DFT results

As measured, unstrained AuIn2 (Fm-3m) has a band gap of 0 eV (a metal, no gap).
Task: estimate the DFT-PBEsol result for fluorite-type AuIn2 ((111)-plane biaxial strain: +1%).
Answer: theoretical E_g 0.0 eV

Task: estimate the DFT-PBE result for hexagonal close-packed metallic lithium (-1.5% strain applied along the [0001] axis).
Answer: in-plane ρ_0 × λ (⊥ c) 9.556 10⁻¹⁶ Ω m² and ρλ along the c-axis 9.523 10⁻¹⁶ Ω m²